| crystal | symmetry | method | remark | energy of mixing from AlGaO3 and InGaO3 in the C2/m structure [meV/atom] |
|---|---|---|---|---|
| AlInGa2O6 | Cm | GGA-PBE | doubtful: the cell and its end members may not have kept one structure | 75.07 |